Calculated properties

Compound	Theory	ΔE_ZPE upon adsorption [eV]	q_ads (Bader) [e]	Δφ on adsorption at 1.59 nm² per adsorbate [eV]	Maximum harmonic vibrational wavenumber of the adsorbate [cm^-1]
cyclo[C(C(CH2)(CH3))CHCHC(CH3)CHCH]* on Ru(0001)	rev-vdW-DF2	-0.1	-0.59	-0.98	3077